Computed values

Crystal & System & Theory & Remark & ΔE_seg (bulk interstitial reference in TiSi2, negative = segregation favored) [eV] \\
\hline
interstitial F at the coincidence interface of C54 TiSi2(001) with N-terminated wurtzite AlN(000-1) & most stable interstitial site that displaces no host atom, one solute atom per 0.79 nm², matched at 4:9 surface cells, rotated by 0.1°, AlN strained by 2.5% and 1.9%, with a the shortest axis and c the longest & r2SCAN meta-GGA & not checked against measurements; an idealized interface, with no sites tried inside the AlN & -3.13 \\